DFT results

Formula  Case  Method  Remark  Result
Ge(111) with a monolayer of H (one on each outermost Ge atom)  etch step (*Ge)GeH2(OH) + H2O(g) → *GeH + GeH2(OH)2(g) (H2O breaking the last Ge-Ge back bond), 1.25 nm² cell  HSE06-D3(BJ)//r2SCAN+rVV10 with a ωB97M-V cluster correction  not checked against measurements  ΔE_ads prior to reaction (< 0 when bound) -0.29 eV; reaction energy ΔE_r (free reactants → free products) 0.32 eV; energy of reaction from infinitely separated reactants to surface-bound products prior to desorption 0.09 eV; desorption energy of the gas-phase product 0.22 eV
bare β-Si3N4(0001)  reaction AlMe3 → AlMe2* + Me* (dissociative adsorption), 1.50 nm² cell  r2SCAN+rVV10  not checked against measurements  ΔE_ads of the pre-reaction complex (negative when bound) -3.05 eV
fluorinated α-Al2O3(0001) with 10.2 F/nm²  ligand transfer F* + SiHCl(CH3)2 → H* + SiFCl(CH3)2, which hands H to a top Al atom (originally bonded to 2 O and 2 F), 1.37 nm² cell  ωB97M-V//r2SCAN+rVV10  not checked against measurements; the starting site has a lower form  ΔE_ads before reaction (negative if bound) -0.52 eV; reaction energy ΔE = E(separated products) − E(separated reactants) 0.22 eV; energy change from the separated reactants to the products as adsorbed, desorption not included -0.33 eV; E_des of the gaseous product 0.55 eV
H-passivated GaN(0001), except at the reaction site  reaction GeH4(g) + NH2* → NH(GeH3)* + H2(g) (exchange with a surface group; the two bonds swap partners) at a surface Ga atom, H on three top atoms in four, a neighbouring Ga bears H, 1.05 nm² cell  RPBE//r2SCAN+rVV10  not checked against measurements; the surface rearranged as it relaxed  adsorption energy of the reactant before it reacts (negative values mean binding) 0.02 eV; net reaction energy including product desorption, from separated reactants to separated products 0.43 eV; E_rxn with the gaseous product still adsorbed, relative to the separated reactants 0.47 eV; product desorption energy -0.04 eV